Calculated properties

cesium potassium fluoride (Cs5KF6) (#12) by r2SCAN meta-GGA => number of 5p electrons per cesium atom in filled states 5.9, centroid of the occupied Cs 5p PDOS (E_VBM = 0) -5.39 eV, number of 3p electrons per potassium atom in filled states 6.0, centroid of the occupied K 3p PDOS (E_VBM = 0) -10.34 eV, number of 2p electrons per fluorine atom in filled states 5.9, centroid of the occupied F 2p PDOS (E_VBM = 0) -0.49 eV
C8H18Cl4Si2 (#2) by r2SCAN+rVV10 => number of 3p electrons per silicon atom in filled states 2.1, number of 2p electrons per carbon atom in filled states 3.3, number of 1s electrons per hydrogen atom in filled states 0.8, centroid of the occupied H 1s PDOS (E_VBM = 0) -4.98 eV, number of 3p electrons per chlorine atom in filled states 5.4, centroid of the occupied Cl 3p PDOS (E_VBM = 0) -2.70 eV
Sr3PuO6 (R-3) by r2SCAN+U => number of 6d electrons per plutonium atom in filled states 1.6, centroid of the occupied Pu 6d PDOS (E_VBM = 0) -3.33 eV, number of 5f electrons per plutonium atom in filled states 4.7, centroid of the occupied Pu 5f PDOS (E_VBM = 0) -2.01 eV, number of 2p electrons per oxygen atom in filled states 4.9, centroid of the occupied O 2p PDOS (E_VBM = 0) -2.27 eV
C18H4CuF10N2O4 (#2) by r2SCAN+rVV10 => number of 3d electrons per copper atom in filled states 9.3, centroid of the occupied Cu 3d PDOS (E_VBM = 0) -2.06 eV, number of 2p electrons per carbon atom in filled states 2.3, centroid of the occupied C 2p PDOS (E_VBM = 0) -5.91 eV, number of 2p electrons per oxygen atom in filled states 4.7, centroid of the occupied O 2p PDOS (E_VBM = 0) -3.55 eV
scandium iridium germanide (ScIr4Ge2) (#136) by r2SCAN meta-GGA => number of 3d electrons per scandium atom in filled states 1.8, band center ε_3d − EF of occupied Sc states -2.46 eV, number of 5d electrons per iridium atom in filled states 8.0, band center ε_5d − EF of occupied Ir states -3.51 eV, number of 4s electrons per germanium atom in filled states 1.4, band center ε_4s − EF of occupied Ge states -10.43 eV
C10H8Cl2CuN2 (#15) by r2SCAN+rVV10 => number of 2p electrons per carbon atom in filled states 2.6, centroid of the occupied C 2p PDOS (E_VBM = 0) -5.36 eV, number of 3p electrons per chlorine atom in filled states 5.6, centroid of the occupied Cl 3p PDOS (E_VBM = 0) -1.83 eV
rubidium calcium iron bromide (RbCaFe2Br8) (#2) by r2SCAN+U+rVV10 => number of 4p electrons per rubidium atom in filled states 6.0, centroid of the occupied Rb 4p PDOS (E_VBM = 0) -10.19 eV, number of 3d electrons per iron atom in filled states 6.1, centroid of the occupied Fe 3d PDOS (E_VBM = 0) -5.09 eV, number of 4p electrons per bromine atom in filled states 5.6, centroid of the occupied Br 4p PDOS (E_VBM = 0) -2.38 eV
lanthanum manganese iron silicide (La2Mn3FeSi4) (#115) by r2SCAN meta-GGA => number of 5d electrons per lanthanum atom in filled states 2.4, band center ε_5d − EF of occupied La states -2.79 eV, number of 4f electrons per lanthanum atom in filled states 0.2, band center ε_4f − EF of occupied La states -1.98 eV, number of 3d electrons per manganese atom in filled states 5.6, band center ε_3d − EF of occupied Mn states -3.27 eV
LaPt4Bi12 (Im-3) by r2SCAN+rVV10 => number of 6s electrons per bismuth atom in filled states 1.9, band center ε_6s − EF of occupied Bi states -11.09 eV, number of 6p electrons per bismuth atom in filled states 3.1, band center ε_6p − EF of occupied Bi states -3.13 eV
indium gallium oxide (InGaO3) (#148) by r2SCAN meta-GGA => number of 5s electrons per indium atom in filled states 0.5, centroid of the occupied In 5s PDOS (E_VBM = 0) -4.51 eV, number of 5p electrons per indium atom in filled states 0.7, centroid of the occupied In 5p PDOS (E_VBM = 0) -2.87 eV, number of 4s electrons per gallium atom in filled states 0.5, centroid of the occupied Ga 4s PDOS (E_VBM = 0) -5.23 eV
intermetallic Ba2Pt2Ga (#15) by r2SCAN meta-GGA => number of 4p electrons per gallium atom in filled states 2.6, band center ε_4p − EF of occupied Ga states -2.50 eV
langasite-type TaFe3Sr3Si2O14 by r2SCAN+U => number of 3d electrons per iron atom in filled states 5.7, centroid of the occupied Fe 3d PDOS (E_VBM = 0) -5.18 eV, number of 5d electrons per tantalum atom in filled states 2.3, centroid of the occupied Ta 5d PDOS (E_VBM = 0) -3.63 eV, number of 3p electrons per silicon atom in filled states 0.9, centroid of the occupied Si 3p PDOS (E_VBM = 0) -3.81 eV
sodium cadmium osmium oxide (Na2CdOsO6) (#14) by r2SCAN meta-GGA => number of 4d electrons per cadmium atom in filled states 9.9, centroid of the occupied Cd 4d PDOS (E_VBM = 0) -6.28 eV, number of 5d electrons per osmium atom in filled states 4.6, centroid of the occupied Os 5d PDOS (E_VBM = 0) -5.55 eV, number of 2p electrons per oxygen atom in filled states 4.9, centroid of the occupied O 2p PDOS (E_VBM = 0) -2.16 eV
Ba4Pt2CuZn (P-6m2) by r2SCAN+rVV10 => number of 3d electrons per zinc atom in filled states 10, band center ε_3d − EF of occupied Zn states -7.42 eV
intermetallic Sc2Zn3Sn3 (#47) by r2SCAN meta-GGA => number of 3d electrons per scandium atom in filled states 2.2, band center ε_3d − EF of occupied Sc states -2.07 eV, number of 3d electrons per zinc atom in filled states 10, band center ε_3d − EF of occupied Zn states -7.69 eV, number of 5s electrons per tin atom in filled states 1.5, band center ε_5s − EF of occupied Sn states -7.89 eV
titanium pyrophosphate (#4) by r2SCAN meta-GGA => number of 3d electrons per titanium atom in filled states 1.9, centroid of the occupied Ti 3d PDOS (E_VBM = 0) -3.80 eV, number of 3p electrons per phosphorus atom in filled states 1.0, centroid of the occupied P 3p PDOS (E_VBM = 0) -5.26 eV, number of 2p electrons per oxygen atom in filled states 5.0, centroid of the occupied O 2p PDOS (E_VBM = 0) -2.85 eV
TlCu2O10Se2 (#12) by r2SCAN meta-GGA => number of 6s electrons per thallium atom in filled states 2.0, band center ε_6s − EF of occupied Tl states -2.31 eV, number of 6p electrons per thallium atom in filled states 0.4, band center ε_6p − EF of occupied Tl states -3.24 eV, number of 3d electrons per copper atom in filled states 9.0, band center ε_3d − EF of occupied Cu states -3.41 eV
CdGaAlTeS3 (P1) by r2SCAN+rVV10 => number of 4d electrons per cadmium atom in filled states 10, centroid of the occupied Cd 4d PDOS (E_VBM = 0) -7.88 eV, number of 4s electrons per gallium atom in filled states 1.0, centroid of the occupied Ga 4s PDOS (E_VBM = 0) -7.35 eV, number of 4p electrons per gallium atom in filled states 1.8, number of 3p electrons per aluminum atom in filled states 1.7
intermetallic Cr2Pd9Bi (#123) by r2SCAN meta-GGA => number of 3d electrons per chromium atom in filled states 4.8, band center ε_3d − EF of occupied Cr states -1.79 eV, number of 4d electrons per palladium atom in filled states 9.3, band center ε_4d − EF of occupied Pd states -2.76 eV, number of 6s electrons per bismuth atom in filled states 1.7, band center ε_6s − EF of occupied Bi states -11.35 eV
NaBiHgF6 (P3) by r2SCAN meta-GGA => number of 2p electrons per fluorine atom in filled states 5.7, centroid of the occupied F 2p PDOS (E_VBM = 0) -2.52 eV
potassium scandium telluride (K3ScTe3) (#12) by r2SCAN+rVV10 => number of 3p electrons per potassium atom in filled states 6.0, centroid of the occupied K 3p PDOS (E_VBM = 0) -13.59 eV, number of 3d electrons per scandium atom in filled states 1.7, number of 5s electrons per tellurium atom in filled states 1.8, centroid of the occupied Te 5s PDOS (E_VBM = 0) -9.48 eV, number of 5p electrons per tellurium atom in filled states 5.0
Ni8Ge2Sb (#12) by r2SCAN meta-GGA => number of 3d electrons per nickel atom in filled states 8.9, band center ε_3d − EF of occupied Ni states -1.90 eV, number of 4s electrons per germanium atom in filled states 1.5, band center ε_4s − EF of occupied Ge states -9.92 eV, number of 4p electrons per germanium atom in filled states 3.1, band center ε_4p − EF of occupied Ge states -4.63 eV
CuZnGaSe3 (Cm) by r2SCAN meta-GGA => number of 3d electrons per copper atom in filled states 9.8, centroid of the occupied Cu 3d PDOS (E_VBM = 0) -1.84 eV, number of 3d electrons per zinc atom in filled states 10, centroid of the occupied Zn 3d PDOS (E_VBM = 0) -7.54 eV, number of 4s electrons per gallium atom in filled states 1.1, centroid of the occupied Ga 4s PDOS (E_VBM = 0) -8.18 eV
yttrium ruthenium copper germanide (YRuCuGe2) (#119) by r2SCAN meta-GGA => number of 4s electrons per germanium atom in filled states 1.3, band center ε_4s − EF of occupied Ge states -9.56 eV, number of 4p electrons per germanium atom in filled states 3.0, band center ε_4p − EF of occupied Ge states -3.73 eV
LiNbO3-type PbZnO3 (R3c) by r2SCAN meta-GGA => number of 2p electrons per oxygen atom in filled states 5.0, centroid of the occupied O 2p PDOS (E_VBM = 0) -2.39 eV
sodium cerium rhodium hydride (NaCeRhH6) (#216) by r2SCAN meta-GGA => number of 1s electrons per hydrogen atom in filled states 1.2, band center ε_1s − EF of occupied H states -5.66 eV
MgMnCm2O6 (#14) by r2SCAN+U => number of 2p electrons per oxygen atom in filled states 5.0, centroid of the occupied O 2p PDOS (E_VBM = 0) -2.73 eV
osmium digermanide (#12) by r2SCAN meta-GGA => number of 5d electrons per osmium atom in filled states 7.1, band center ε_5d − EF of occupied Os states -3.55 eV, number of 4s electrons per germanium atom in filled states 1.4, band center ε_4s − EF of occupied Ge states -9.32 eV, number of 4p electrons per germanium atom in filled states 2.6, band center ε_4p − EF of occupied Ge states -4.78 eV
nickel gallium silicide (Ni2Ga2Si) (#164) by r2SCAN meta-GGA => number of 3p electrons per silicon atom in filled states 2.8, band center ε_3p − EF of occupied Si states -5.05 eV
BaCaTe2 (I41/amd) by r2SCAN+rVV10 => number of 5p electrons per barium atom in filled states 6.0, centroid of the occupied Ba 5p PDOS (E_VBM = 0) -12.54 eV, number of 5s electrons per tellurium atom in filled states 1.9, centroid of the occupied Te 5s PDOS (E_VBM = 0) -9.60 eV, number of 5p electrons per tellurium atom in filled states 5.4, centroid of the occupied Te 5p PDOS (E_VBM = 0) -1.25 eV
calcium plutonium hafnium nitride (Ca3PuHf2N6) (#12) by r2SCAN meta-GGA => number of 6d electrons per plutonium atom in filled states 1.7, centroid of the occupied Pu 6d PDOS (E_VBM = 0) -3.41 eV, number of 5f electrons per plutonium atom in filled states 5.0, centroid of the occupied Pu 5f PDOS (E_VBM = 0) -1.19 eV, number of 5d electrons per hafnium atom in filled states 2.0, centroid of the occupied Hf 5d PDOS (E_VBM = 0) -3.40 eV
Ba6PS2I3 (#12) by r2SCAN+rVV10 => number of 5p electrons per iodine atom in filled states 5.7, band center ε_5p − EF of occupied I states -5.46 eV